At the HSE06 on r²SCAN geometries level, ZnO (P63mc) with Zr on 2.08% of the Zn sites (8.8×10²⁰ cm⁻³) (periodic array of neutral dopants, at the undoped r2SCAN lattice, no spin-orbit coupling) (remark: not checked against measurements) shows a carrier group velocity at the Fermi surface divided by that of the pristine host band, corrected for the array's zone folding of 1.02, a retained spectral weight (unfolded band, Fermi surface) of 97 %, a proportion of the band's wavefunction weight on Zr sites at E = E_F of 0.9 % and a wavefunction weight of the undoped band on the replaced atom at k_F of 0.9 %.
According to LAK on r²SCAN geometries, La-doped ZnO (P63mc, 6.25% of Zn sites substituted, 2.6×10²¹ cm⁻³) (periodic array of neutral dopants, at the undoped r2SCAN lattice, no spin-orbit coupling) (remark: not checked against measurements) has a carrier group velocity at the Fermi surface divided by that of the pristine host band, corrected for the array's zone folding of 0.99, a retained spectral weight (unfolded band, Fermi surface) of 85 %, a proportion of the band's wavefunction weight on La sites at E = E_F of 5.1 % and a wavefunction weight of the undoped band on the replaced atom at k_F of 2.7 %.
At the DFT-r2SCAN level, InAs (F-43m) with Te on 6.25% of the As sites (1.1×10²¹ cm⁻³) (periodic array of neutral dopants, at the undoped r2SCAN+rVV10 lattice, no spin-orbit coupling) (remark: not checked against measurements) shows a carrier group velocity at the Fermi surface divided by that of the pristine host band, corrected for the array's zone folding of 1, a retained spectral weight (unfolded band, Fermi surface) of 98 %, a proportion of the band's wavefunction weight on Te sites at E = E_F of 2.8 % and a wavefunction weight of the undoped band on the replaced atom at k_F of 2.8 %.
At the DFT-r2SCAN level, Ia-3 In2O3 with 9.5×10²⁰ Sn atoms/cm³ occupying 3.12% of the In positions (periodic array of neutral dopants, site beside 6 O, at the undoped r2SCAN lattice, site symmetry -3, no spin-orbit coupling) (remark: not checked against measurements; another form is close in energy, and other methods may prefer it) shows a carrier group velocity at the Fermi surface divided by that of the pristine host band, corrected for the array's zone folding of 1, a retained spectral weight (unfolded band, Fermi surface) of 98 %, a proportion of the band's wavefunction weight on Sn sites at E = E_F of 2.6 % and a wavefunction weight of the undoped band on the replaced atom at k_F of 1.8 %.
At the r²SCAN on r²SCAN+rVV10 geometries level, 2H-MoSe2 (space group P63/mmc) with Re replacing 2% of the Mo atoms (3.2×10²⁰ cm⁻³) (bulk layered crystal, periodic array of neutral dopants, at the undoped r2SCAN+rVV10 lattice, no spin-orbit coupling) (remark: not checked against measurements) shows a carrier group velocity at the Fermi surface divided by that of the pristine host band, corrected for the array's zone folding of 0.93, a retained spectral weight (unfolded band, Fermi surface) of 87 %, a proportion of the band's wavefunction weight on Re sites at E = E_F of 8.9 % and a wavefunction weight of the undoped band on the replaced atom at k_F of 1.6 %.
At the HSE06 on r²SCAN geometries level, Ta-substituted SnO2 (P42/mnm, Sn-site dopant fraction x = 4.17%, N_Ta = 1.1×10²¹ cm⁻³) (periodic array of neutral dopants, at the undoped r2SCAN lattice, no spin-orbit coupling) (remark: not checked against measurements) shows a carrier group velocity at the Fermi surface divided by that of the pristine host band, corrected for the array's zone folding of 0.98, a retained spectral weight (unfolded band, Fermi surface) of 97 %, a proportion of the band's wavefunction weight on Ta sites at E = E_F of 0.6 % and a wavefunction weight of the undoped band on the replaced atom at k_F of 2.3 %.
According to DFT-r2SCAN, Ia-3 In2O3 with 9.5×10²⁰ Lu atoms/cm³ occupying 3.12% of the In positions (periodic array of neutral dopants, site beside 6 O, at the undoped r2SCAN lattice, site symmetry 2, no spin-orbit coupling) (remark: not checked against measurements; another form is close in energy, and other methods may prefer it) has a folding-corrected conduction band slope dE/dk relative to the undoped band's, at the energy one electron per dopant would fill up to of 0.98, an unfolded conduction-band spectral weight at the Fermi level expected for one electron per dopant of 98 %, a site-projected CB weight on Lu (at the filling level for 1 electron/dopant) of 0.6 % and a pre-doping CB weight on the replaced atom at E_F for 1 e⁻ per dopant of 1.7 %.
At the DFT-r2SCAN level, GaAs:S (F-43m, N_S = 3.4×10²⁰ cm⁻³, 1.56% of As sites) (periodic array of neutral dopants, at the undoped r2SCAN lattice, no spin-orbit coupling) (remark: not checked against measurements) shows a carrier group velocity at the Fermi surface divided by that of the pristine host band, corrected for the array's zone folding of 0.98, a retained spectral weight (unfolded band, Fermi surface) of 98 %, a proportion of the band's wavefunction weight on S sites at E = E_F of 4.1 % and a wavefunction weight of the undoped band on the replaced atom at k_F of 0.6 %.
At the LAK on r²SCAN geometries level, β-Ga2O3 (C2/m) with Zr on 2.5% of the Ga sites (9.5×10²⁰ cm⁻³) (periodic array of neutral dopants, site beside 6 O, at the undoped r2SCAN lattice, no spin-orbit coupling) (remark: not checked against measurements) shows a carrier group velocity at the Fermi surface divided by that of the pristine host band, corrected for the array's zone folding of 0.97, a retained spectral weight (unfolded band, Fermi surface) of 96 %, a proportion of the band's wavefunction weight on Zr sites at E = E_F of 1.8 % and a wavefunction weight of the undoped band on the replaced atom at k_F of 1.3 %.
According to TASK on r²SCAN geometries, In-doped β-Ga2O3 (C2/m, 8.33% of Ga sites substituted, 3.2×10²¹ cm⁻³) (periodic array of neutral dopants, site beside 6 O, at the undoped r2SCAN lattice, no spin-orbit coupling) (remark: not checked against measurements) has a folding-corrected conduction band slope dE/dk relative to the undoped band's, at the energy one electron per dopant would fill up to of 1, an unfolded conduction-band spectral weight at the Fermi level expected for one electron per dopant of 98 %, a site-projected CB weight on In (at the filling level for 1 electron/dopant) of 5.5 % and a pre-doping CB weight on the replaced atom at E_F for 1 e⁻ per dopant of 4.1 %.
At the TASK on r²SCAN geometries level, β-Ga2O3 (C2/m) with Mo on 2.5% of the Ga sites (9.5×10²⁰ cm⁻³) (periodic array of neutral dopants, site beside 6 O, at the undoped r2SCAN lattice, no spin-orbit coupling) (remark: not checked against measurements) shows a folding-corrected conduction band slope dE/dk relative to the undoped band's, at the energy one electron per dopant would fill up to of 0.99, an unfolded conduction-band spectral weight at the Fermi level expected for one electron per dopant of 98 %, a site-projected CB weight on Mo (at the filling level for 1 electron/dopant) of 0.5 % and a pre-doping CB weight on the replaced atom at E_F for 1 e⁻ per dopant of 1.3 %.
According to TASK on r²SCAN geometries, Si (Fd-3m) with Bi on 1.85% of the Si sites (9.2×10²⁰ cm⁻³) (periodic array of neutral dopants, at the undoped r2SCAN lattice, no spin-orbit coupling) (remark: not checked against measurements) has a carrier group velocity at the Fermi surface divided by that of the pristine host band, corrected for the array's zone folding of 0.98, a retained spectral weight (unfolded band, Fermi surface) of 91 %, a proportion of the band's wavefunction weight on Bi sites at E = E_F of 6.0 % and a wavefunction weight of the undoped band on the replaced atom at k_F of 1.9 %.
At the TASK on r²SCAN geometries level, C2/m β-Ga2O3 with 1.67% F substitution on the O sublattice (9.5×10²⁰ dopants/cm³) (periodic array of neutral dopants, site beside 3 Ga (1 of them tetrahedral), at the undoped r2SCAN lattice, site symmetry m, no spin-orbit coupling) (remark: not checked against measurements; another form is close in energy, and other methods may prefer it) shows a carrier group velocity at the Fermi surface divided by that of the pristine host band, corrected for the array's zone folding of 1, a retained spectral weight (unfolded band, Fermi surface) of 99 %, a proportion of the band's wavefunction weight on F sites at E = E_F of 0.7 % and a wavefunction weight of the undoped band on the replaced atom at k_F of 0.8 %.
According to HSE06 on r²SCAN geometries, In2O3 (Ia-3) with Al on 6.25% of the In sites (1.9×10²¹ cm⁻³) (periodic array of neutral dopants, site beside 6 O, at the undoped r2SCAN lattice, site symmetry -3, no spin-orbit coupling) (remark: not checked against measurements; another form is close in energy, and other methods may prefer it) has a folding-corrected conduction band slope dE/dk relative to the undoped band's, at the energy one electron per dopant would fill up to of 0.97, an unfolded conduction-band spectral weight at the Fermi level expected for one electron per dopant of 97 %, a site-projected CB weight on Al (at the filling level for 1 electron/dopant) of 0.9 % and a pre-doping CB weight on the replaced atom at E_F for 1 e⁻ per dopant of 3.4 %.
According to TASK on r²SCAN geometries, SiGe (F-43m) with Sn on 1.56% of the Si sites (3.7×10²⁰ cm⁻³) (ordered alloy, periodic array of neutral dopants, at the undoped r2SCAN lattice, no spin-orbit coupling) (remark: not checked against measurements) has a folding-corrected conduction band slope dE/dk relative to the undoped band's, at the energy one electron per dopant would fill up to of 1, an unfolded conduction-band spectral weight at the Fermi level expected for one electron per dopant of 99 %, a site-projected CB weight on Sn (at the filling level for 1 electron/dopant) of 0.8 % and a pre-doping CB weight on the replaced atom at E_F for 1 e⁻ per dopant of 0.7 %.
At the LAK on r²SCAN geometries level, InGaZnO4:Se (R3m, 6.25% substitution on the O site, [Se] = 3.1×10²¹ cm⁻³) (crystal with Ga and Zn in separate layers, periodic array of neutral dopants, site beside 1 Ga and 3 Zn, at the undoped r2SCAN lattice, site symmetry 3m, no spin-orbit coupling) (remark: not checked against measurements; another form is close in energy, and other methods may prefer it) shows a folding-corrected conduction band slope dE/dk relative to the undoped band's, at the energy one electron per dopant would fill up to of 0.99, an unfolded conduction-band spectral weight at the Fermi level expected for one electron per dopant of 86 %, a site-projected CB weight on Se (at the filling level for 1 electron/dopant) of 2.5 % and a pre-doping CB weight on the replaced atom at E_F for 1 e⁻ per dopant of 2.6 %.
At the DFT-r2SCAN level, InAs (F-43m) with 6.25% of the In atoms replaced by Sn (1.1×10²¹ cm⁻³) (periodic array of neutral dopants, at the undoped r2SCAN+rVV10 lattice, no spin-orbit coupling) (remark: not checked against measurements) shows a carrier group velocity at the Fermi surface divided by that of the pristine host band, corrected for the array's zone folding of 0.96, a retained spectral weight (unfolded band, Fermi surface) of 72 %, a proportion of the band's wavefunction weight on Sn sites at E = E_F of 12 % and a wavefunction weight of the undoped band on the replaced atom at k_F of 3.4 %.
According to TASK on r²SCAN+rVV10 geometries, Ta-doped 2H-MoTe2 (P63/mmc, 12.5% of Mo sites substituted, 1.6×10²¹ cm⁻³) (bulk layered crystal, periodic array of neutral dopants, at the undoped r2SCAN+rVV10 lattice, no spin-orbit coupling) (remark: not checked against measurements; the band is ill-defined at some k-points; the mass is rough, as the band is strongly mixed) has a carrier group velocity at the Fermi surface divided by that of the pristine host band, corrected for the array's zone folding of 0.95.
At the LAK on r²SCAN geometries level, SiGe (F-43m) with 6.25% of the Si atoms replaced by In (1.5×10²¹ cm⁻³) (ordered alloy, periodic array of neutral dopants, at the undoped r2SCAN lattice, no spin-orbit coupling) (remark: not checked against measurements; the mass is rough, as the band is strongly mixed) shows a carrier group velocity at the Fermi surface divided by that of the pristine host band, corrected for the array's zone folding of 0.97.
According to LAK on r²SCAN geometries, diamond-structure Si (Fd-3m) in which Ga replaces 0.463% of the atoms (N_Ga = 2.3×10²⁰ cm⁻³) (periodic array of neutral dopants, at the undoped r2SCAN lattice, no spin-orbit coupling) (remark: not checked against measurements) has a carrier group velocity at the Fermi surface divided by that of the pristine host band, corrected for the array's zone folding of 0.96, a retained spectral weight (unfolded band, Fermi surface) of 87 %, a proportion of the band's wavefunction weight on Ga sites at E = E_F of 3.8 % and a wavefunction weight of the undoped band on the replaced atom at k_F of 0.5 %.
According to LAK on r²SCAN geometries, Ge (Fd-3m) with Tl on 0.781% of the Ge sites (3.4×10²⁰ cm⁻³) (periodic array of neutral dopants, at the undoped r2SCAN lattice, no spin-orbit coupling, conduction band edge taken at L) (remark: not checked against measurements) has a carrier group velocity at the Fermi surface divided by that of the pristine host band, corrected for the array's zone folding of 0.95, a retained spectral weight (unfolded band, Fermi surface) of 80 %, a proportion of the band's wavefunction weight on Tl sites at E = E_F of 4.9 % and a wavefunction weight of the undoped band on the replaced atom at k_F of 0.8 %.
At the TASK on r²SCAN+rVV10 geometries level, 2H-WS2 (space group P63/mmc) with V replacing 4.17% of the W atoms (7.7×10²⁰ cm⁻³) (bulk layered crystal, periodic array of neutral dopants, at the undoped r2SCAN+rVV10 lattice, no spin-orbit coupling) (remark: not checked against measurements) shows a carrier group velocity at the Fermi surface divided by that of the pristine host band, corrected for the array's zone folding of 0.97, a retained spectral weight (unfolded band, Fermi surface) of 86 %, a proportion of the band's wavefunction weight on V sites at E = E_F of 12 % and a wavefunction weight of the undoped band on the replaced atom at k_F of 2.8 %.
At the LAK on r²SCAN geometries level, InAs (F-43m) with 6.25% of the In atoms replaced by Be (1.1×10²¹ cm⁻³) (periodic array of neutral dopants, at the undoped r2SCAN+rVV10 lattice, no spin-orbit coupling) (remark: not checked against measurements) shows a carrier group velocity at the Fermi surface divided by that of the pristine host band, corrected for the array's zone folding of 0.97, a retained spectral weight (unfolded band, Fermi surface) of 96 %, a proportion of the band's wavefunction weight on Be sites at E = E_F of 0.9 % and a wavefunction weight of the undoped band on the replaced atom at k_F of 1.7 %.
According to DFT-r2SCAN, GaAs:Cd (F-43m, N_Cd = 8.1×10²⁰ cm⁻³, 3.7% of Ga sites) (periodic array of neutral dopants, at the undoped r2SCAN lattice, no spin-orbit coupling) (remark: not checked against measurements) has a carrier group velocity at the Fermi surface divided by that of the pristine host band, corrected for the array's zone folding of 0.97, a retained spectral weight (unfolded band, Fermi surface) of 84 %, a proportion of the band's wavefunction weight on Cd sites at E = E_F of 5.2 % and a wavefunction weight of the undoped band on the replaced atom at k_F of 1.0 %.
According to HSE06 on r²SCAN geometries, In2O3 (Ia-3) at a substitutional Ta doping level of 1.9×10²¹/cm³ (6.25% of In positions) (periodic array of neutral dopants, site beside 6 O, at the undoped r2SCAN lattice, site symmetry 2, no spin-orbit coupling) (remark: not checked against measurements; another form is close in energy, and other methods may prefer it; the band is ill-defined at some k-points; the mass is rough, as the band is strongly mixed) has a carrier group velocity at the Fermi surface divided by that of the pristine host band, corrected for the array's zone folding of 0.81.
According to TASK on r²SCAN geometries, GaAs:Ge (F-43m, N_Ge = 3.4×10²⁰ cm⁻³, 1.56% of Ga sites) (periodic array of neutral dopants, at the undoped r2SCAN lattice, no spin-orbit coupling) (remark: not checked against measurements) has a carrier group velocity at the Fermi surface divided by that of the pristine host band, corrected for the array's zone folding of 0.96, a retained spectral weight (unfolded band, Fermi surface) of 76 %, a proportion of the band's wavefunction weight on Ge sites at E = E_F of 1.8 % and a wavefunction weight of the undoped band on the replaced atom at k_F of 1.0 %.
At the TASK on r²SCAN geometries level, S-doped β-Ga2O3 (C2/m, 5.56% of O sites substituted, 3.2×10²¹ cm⁻³) (periodic array of neutral dopants, site beside 3 Ga (1 of them tetrahedral), at the undoped r2SCAN lattice, no spin-orbit coupling) (remark: not checked against measurements) shows a folding-corrected conduction band slope dE/dk relative to the undoped band's, at the energy one electron per dopant would fill up to of 0.98, an unfolded conduction-band spectral weight at the Fermi level expected for one electron per dopant of 91 %, a site-projected CB weight on S (at the filling level for 1 electron/dopant) of 3.0 % and a pre-doping CB weight on the replaced atom at E_F for 1 e⁻ per dopant of 3.0 %.
At the LAK on r²SCAN geometries level, Zr-substituted SnO2 (P42/mnm, Sn-site dopant fraction x = 6.25%, N_Zr = 1.7×10²¹ cm⁻³) (periodic array of neutral dopants, at the undoped r2SCAN lattice, no spin-orbit coupling) (remark: not checked against measurements) shows a folding-corrected conduction band slope dE/dk relative to the undoped band's, at the energy one electron per dopant would fill up to of 0.98, an unfolded conduction-band spectral weight at the Fermi level expected for one electron per dopant of 92 %, a site-projected CB weight on Zr (at the filling level for 1 electron/dopant) of 1.1 % and a pre-doping CB weight on the replaced atom at E_F for 1 e⁻ per dopant of 3.4 %.
According to HSE06 on r²SCAN geometries, In2O3 (Ia-3) with H on 2.08% of the O sites (9.5×10²⁰ cm⁻³) (periodic array of neutral dopants, at the undoped r2SCAN lattice, no spin-orbit coupling) (remark: not checked against measurements) has a carrier group velocity at the Fermi surface divided by that of the pristine host band, corrected for the array's zone folding of 0.91, a retained spectral weight (unfolded band, Fermi surface) of 91 %, a proportion of the band's wavefunction weight on H sites at E = E_F of 0.8 % and a wavefunction weight of the undoped band on the replaced atom at k_F of 1.0 %.
According to HSE06 on r²SCAN geometries, 4H-SiC (P63mc) with Sb on 1.56% of the Si sites (7.6×10²⁰ cm⁻³) (periodic array of neutral dopants, site beside 4 C (hexagonal), at the undoped r2SCAN lattice, site symmetry 3m, no spin-orbit coupling) (remark: not checked against measurements; another form is close in energy, and other methods may prefer it) has a carrier group velocity at the Fermi surface divided by that of the pristine host band, corrected for the array's zone folding of 1, a retained spectral weight (unfolded band, Fermi surface) of 99 %, a proportion of the band's wavefunction weight on Sb sites at E = E_F of 7.4 % and a wavefunction weight of the undoped band on the replaced atom at k_F of 1.1 %.
At the DFT-r2SCAN level, Si3Ge (P-4m2) with Al on 1.04% of the Si sites (3.8×10²⁰ cm⁻³) (ordered alloy, periodic array of neutral dopants, site beside 2 Si and 2 Ge, at the undoped r2SCAN lattice, site symmetry mm2, no spin-orbit coupling) (remark: not checked against measurements; another form is close in energy, and other methods may prefer it) shows a carrier group velocity at the Fermi surface divided by that of the pristine host band, corrected for the array's zone folding of 0.97, a retained spectral weight (unfolded band, Fermi surface) of 91 %, a proportion of the band's wavefunction weight on Al sites at E = E_F of 2.2 % and a wavefunction weight of the undoped band on the replaced atom at k_F of 0.7 %.
According to LAK on r²SCAN geometries, SiGe:Ga (F-43m, N_Ga = 8.7×10²⁰ cm⁻³, 3.7% of Ge sites) (ordered alloy, periodic array of neutral dopants, at the undoped r2SCAN lattice, no spin-orbit coupling) (remark: not checked against measurements) has a carrier group velocity at the Fermi surface divided by that of the pristine host band, corrected for the array's zone folding of 1, a retained spectral weight (unfolded band, Fermi surface) of 93 %, a proportion of the band's wavefunction weight on Ga sites at E = E_F of 5.5 % and a wavefunction weight of the undoped band on the replaced atom at k_F of 2.2 %.